Computed values

compound; symmetry; case; theory; net magnetic moment μ [μB per atom]
Co5PdGe3; #38; -; SCAN+rVV10; 0.6
Fe3Al2Si; #164; +1% biaxial strain parallel to (0001); DFT-PBEsol; 0.2
CoPt5Zn4; P4/mmm; -0.5% biaxial strain in the (001) plane; DFT-HSE06; 0.3
NpSi2; #15; +1.2% uniaxial deformation along [010]; DFT (LDA); 0.0